DFT results

Ba2CuGe3 in Fmmm was studied in r²SCAN+SOC, where its density of states within about 0.4 eV of the Fermi level equals 0.300 states/eV per atom.

Within PBEsol, Pt replacing Ir (Pt_Ir) (next to 6 Ir, 2 Ru and 5 Si) in RuIr3Si2 in Pmc21 (1/12 substitution) is found to have a density of states within about 0.4 eV of the Fermi level of 0.501 states/eV per atom.